DFT results

When oxygen interstitial (O_i) in amorphous InGaZnO4 (at a site where it rests at charge 0 as a peroxide ion, with O bonded to Ga at 1.84 Å, In at 2.18 Å, and O bonded to Zn at 1.98 Å, Zn at 2.02 Å, Fermi level at the conduction band minimum, against ½O2) is calculated with HISS (remark: a learned potential made the glass; not checked against measurements, and a related check on crystals missed; a single hole may be bound too weakly; one site in one model), the E_form, charge state -1 is -0.01 eV. When Rh(cyclo[CH2CHCHCHCHCH])(MeCp) adsorbed on Rh(211) is calculated with r2SCAN+rVV10//rev-vdW-DF2 (remark: the same calculation in rev-vdW-DF2 missed its lab check; a bond is so stretched that an adsorbate may be little more than its pieces; the slab's lower magnetic state isn't used), the formation energy w.r.t. Rh(s) + CH4(g) + H2(g) is 9.35 eV. We ran rev-vdW-DF2 on Mo(321) with adsorbed SiC (remark: this method missed its lab check) and found that its E_form (ref. CH4(g), SiH4(g), H2(g)) is -0.85 eV. We ran r2SCAN+rVV10//rev-vdW-DF2 on Me-amd adsorbed on Ru(10-15) (Me-amd: N,N'-dimethylacetamidinate) (remark: the same calculation in rev-vdW-DF2 missed its lab check) and found that its E_form (ref. CH4(g), NH3(g), H2(g)) is 2.23 eV. When SiClI2 on the Mo/Si-terminated (110) surface of tetragonal MoSi2 is calculated with optB88-vdW//rev-vdW-DF2 (remark: the same calculation in rev-vdW-DF2 missed its lab check), the E_f (vs. HCl(g), SiH4(g), HI(g), H2(g)) is -4.93 eV. We ran HSE06 on V_O near the Al2O3/Al0.25Ga0.75N(0001) interface (3.2 Å inside the a-Al2O3 layer, measured from interface 2 with the N-face (000-1) of Al0.25Ga0.75N, site bonded to 3 Al atoms, with the Fermi level at the Al0.25Ga0.75N VBM and the O2 molecule as the chemical-potential reference) (remark: one site in one model; includes a wider rearrangement of the stack; not converged with the cell's size; a lower structure may be missing; not checked against measurements) and found that its E_form(q = +2) is 0.21 eV. We ran r2SCAN+rVV10//rev-vdW-DF2 on surface-bound COOH on silicon-terminated Mo3Si(110) (remark: the same calculation in rev-vdW-DF2 missed its lab check) and found that its E_form (ref. H2O(g), CH4(g), H2(g)) is 1.64 eV. We ran r2SCAN+rVV10//rev-vdW-DF2 on Al(C2H5)3I on Al-terminated θ-CuAl2(001) (remark: the same calculation in rev-vdW-DF2 missed its lab check) and found that its reaction energy to form it from solid aluminum and gaseous CH4, HI and H2 is 1.97 eV.